Calculated properties

formula	space group	method	E_form [eV per atom]
HfZr2TiHg4	P4/mmm	DFT (PBEsol)	-0.23